DD-RSH-CAM gives Ru_{Ge} in alpha-GeSe in Pnma, #62 (remark: a charge may not be stable) a classical barrier to nonradiative capture (hole capture at charge -1) of 0.25 eV.